First-principles data

| compound | symmetry | system | theory | remark | result |
|---|---|---|---|---|---|
| otherwise hydrogen-covered silicon (111) surface | - | reaction F* + H* → HF(g) (recombinative desorption) at two neighbouring top atoms (Ge-F and Ge-H), cell cross-section 1.15 nm² parallel to the surface | rev-vdW-DF2//r²SCAN+rVV10 | r2SCAN+rVV10 missed its lab check on barriers; a state with two lone dangling bonds may have a lower, spin-polarized form | activation barrier 1.61 eV; reverse barrier (from the adsorbed products) 0.15 eV; overall barrier (largest rise from any state to a later one, desorption included) 2.02 eV |
| wurtzite AlN | P63mc | B on Al's site next to Y on Al's site, charge +1, Cs symmetry | HSE06 at r²SCAN's lattice | - | bond length B-N (the shortest at the defect) 1.457 Å |
| ZrO$_2$($\bar{1}$11) (monoclinic, hydroxylated, bridging OH at 4.5 nm⁻²) | - | N atom (bonded to 3 C, and to Zr of the surface) of intact adsorbed NMe3, surface coverage 0.75 nm⁻² | r²SCAN ΔSCF on r²SCAN+rVV10 geometries | its lab check passed, but had no case like this | core-level N 1s binding energy (from the vacuum level of the adsorbate-free surface, calibrated to one measured line) 404.49 eV |
| reaction Hf(CH3)(Cp)* → Hf(CH3)* + (Cp)* on Si-terminated HfSi(210) (axes b < c < a) | - | - | r²SCAN+rVV10//rev-vdW-DF2 | the same calculation in rev-vdW-DF2 missed its lab check; the saddle has no imaginary mode on a rigid slab; the barrier may be too low, as DFT didn't follow the whole path; a much lower path may exist; DFT didn't follow the whole path | activation barrier from the adsorbed reactant 2.58 eV |
| gallium monoarsenide | F$\bar{4}$3m, #216 | Te substituting for As at the Ga core of the full 60° dislocation, Burgers vector 1/2⟨110⟩, line along ⟨110⟩, glide plane (111), core structure: glide set, with a 5/7 ring and a single period, one defect per 16.0 Å of line | HSE06 on r²SCAN geometries | the same calculation in r2SCAN missed its lab check in Si; includes the potential of a charged line, which depends on the cell | binding energy to the dislocation (positive if they attract, Fermi level 0.17 eV above the valence band) 0.29 eV; binding energy to the dislocation (positive if they attract, Fermi level 1.08 eV above the valence band) 0.53 eV |
| oxidative addition reaction Ir(Me-amd)(CO)$_2$(g) + HI(g) → IrH(Me-amd)I(CO)$_2$(g) | - | Me-amd: N,N'-dimethylacetamidinate | ωB97X-D3(BJ) | - | Hirshfeld charge on the Ir in the first reactant 0.06 e; I-H distance (reacting bond in the second reactant) 1.61 Å; I-H Mayer bond order (reacting bond in the second reactant) 0.99; Hirshfeld charge on the I in the second reactant -0.06 e |
| amorphous In-Ga oxide (In:Ga = 2:1) | - | In atom (bonded to 5 O; to 6 O without the defect; 2.68 Å from the defect) at an O vacancy (charge +2; the missing O was bonded to 4 In; nearest metals In at 2.1 Å, In at 2.2 Å, In at 2.4 Å, In at 2.7 Å and In at 3.2 Å) | LAK on r²SCAN geometries | such values missed their lab check, which had only other elements; a learned potential made the glass; the sign means little, as η is near 1 | quadrupole coupling C_Q of ¹¹⁵In -213 MHz |
| ruthenium (10$\bar{1}$0) surface, bare before adsorption, with 2.2 × 10¹⁴ Br atoms/cm² adsorbed | - | reaction 1/2 Br2(g) → Br(surface), simulation cell with a 0.92 nm² cross-section parallel to the surface | r²SCAN+rVV10 | this method missed its lab check; its electronic state is in doubt; r2SCAN+rVV10's magnetism here may be an artefact | mean reaction energy (from zero up to this coverage) -2.72 eV; mean reaction energy (from 1.1 per nm² up to this coverage) -2.75 eV |